Simulation summary

## AuCoCuNi2 (space group Pmn2_1, no. 31), superlattice period 2 + 2
PBEsol results
net spin moment: 0.49 Bohr magnetons per atom